Computed values

| compound | functional | remark | result |
|---|---|---|---|
| junction between ZnₓCd₁₋ₓSe (x = 0.0625) and Hg₀.₁₈₇₅Cd₀.₁₂₅Mg₀.₆₈₇₅Se, coherently strained to (001)-oriented Zn₀.₃₇₅Cd₀.₆₂₅Se | HSE06+SOC | - | CBM of the second layer relative to the first layer 0.458 eV; VBM of the first layer relative to the second layer 0.431 eV; calculated E_g(first layer) 1.38 eV; calculated E_g(second layer) 2.26 eV |
| a-Al₀.₉Ho₀.₁O₀.₉₁N₀.₃₉/GaN heterojunction | r2SCAN with hybrid band edges | a learned potential made the glass; this method failed a lab check: barrier for electrons; 4f levels left out | electron injection barrier 2.05 eV |
| CuAl₂(101) [I4/mcm]/BeSe(110) [F4̄3m] stack | r2SCAN+rVV10 | this method failed a lab check: work of separation | work of separation W_sep 0.567 J m⁻² |
| Ir₄Si₅(001) [P2₁/m]/InBi(001) [P4/nmm] stack | r2SCAN+rVV10 | - | work of separation W_sep 1.44 J m⁻²; shortest distance across the interface 2.64 angstrom; contact potential 0.270 eV |